Task: estimate the HSE06 hybrid DFT result for RaPb2(CO3)2F2 (R-3m).
Answer: calculated band gap 5.40 eV

Task: estimate the r2SCAN meta-GGA result for Sr3Pd4As4 (Immm).
Answer: mean Bader charge (Sr) 1.43 e, mean Bader charge (Pd) -0.48 e and mean Bader charge (As) -0.60 e

Q: What does r2SCAN meta-GGA give for tetragonal TiNi₁₂Ge₃ (P4/mmm)?
A: The permittivity at 633 nm (ε1) is -13 and the permittivity at 633 nm (ε2) is 30.

Task: estimate the r²SCAN+rVV10 result for RbLiNpCl6 (P-31c).
Answer: magnetisation 0.13 T